Formula	Symmetry	System	Functional	Calculated band-gap energy [eV]
Al2SSe2	#109	under uniaxial strain of -3.6% in the [110] direction, other dimensions fixed	DFT-HSE06	3.45